interfacial N dangling bond backed by two Al and one Ga, with F added, in SiO2 on the polar faces of Al0.25Ga0.75N, 1.0 Å into the Al0.25Ga0.75N from its (000-1) nitrogen-face interface with SiO2 (interface 2) / DFT-HSE06 (remark: one site in one model; a lower structure may be missing; the passivant doesn't stay bonded at the defect; the defect moves or rebonds away from this site; this method missed its lab check) / defect transition level (0/-1) above EV of Al0.25Ga0.75N: 1.90 eV / defect transition level (-1/-2) above EV of Al0.25Ga0.75N: 2.28 eV